Calculated properties

| Crystal | Space group | Theory | Result |
|---|---|---|---|
| wurtzite LiCl | - | r2SCAN meta-GGA | max. k_t² 8.2 %; piezoelectric charge coefficient d_33 along the direction of its maximum 18.3 pC/N; maximum longitudinal piezoelectric constant e_33 0.38 C/m2; highest e31,f of a substrate-clamped film 0.36 C/m2; maximum piezoelectric voltage constant g_33 355.2 mV m/N; maximum energy harvesting figure of merit e31,f²/ε 2.9 GPa |
| TaO5As | No. 36 | r2SCAN meta-GGA | max. k_t² 0.4 %; piezoelectric charge coefficient d_33 along the direction of its maximum 2.4 pC/N; maximum longitudinal piezoelectric constant e_33 0.28 C/m2; highest e31,f of a substrate-clamped film 0.31 C/m2; maximum piezoelectric voltage constant g_33 16.8 mV m/N; maximum energy harvesting figure of merit e31,f²/ε 0.5 GPa |
| Mg2ZnP2 | P3m1 | r2SCAN meta-GGA | max. k_t² 15.0 %; piezoelectric charge coefficient d_33 along the direction of its maximum 24.7 pC/N; maximum longitudinal piezoelectric constant e_33 2.10 C/m2; highest e31,f of a substrate-clamped film 1.29 C/m2; maximum piezoelectric voltage constant g_33 84.9 mV m/N; maximum energy harvesting figure of merit e31,f²/ε 6.1 GPa |
| B4 MgO | - | r2SCAN meta-GGA | max. k_t² 34.4 %; piezoelectric charge coefficient d_33 along the direction of its maximum 42.1 pC/N; maximum longitudinal piezoelectric constant e_33 1.95 C/m2; highest e31,f of a substrate-clamped film 2.31 C/m2; maximum piezoelectric voltage constant g_33 255.7 mV m/N; maximum energy harvesting figure of merit e31,f²/ε 58.6 GPa |
| RbBaTiNbO6 | R3m | r2SCAN meta-GGA | max. k_t² 53.6 %; maximum longitudinal piezoelectric constant e_33 5.76 C/m2; maximum piezoelectric voltage constant g_33 172.9 mV m/N; hydrostatic piezoelectric coefficient d_h 23.8 pC/N; minimum principal piezoelectric strain coefficient for a field along the polar axis 5.8 pC/N; k²_max (thickness-shear mode) 96.4 % |
| LiHoMgWN4 | I-4 | r2SCAN meta-GGA | max. k_t² 1.9 %; piezoelectric charge coefficient d_33 along the direction of its maximum 6.0 pC/N; maximum longitudinal piezoelectric constant e_33 0.56 C/m2; highest e31,f of a substrate-clamped film 1.19 C/m2; maximum piezoelectric voltage constant g_33 54.6 mV m/N; maximum energy harvesting figure of merit e31,f²/ε 15.3 GPa |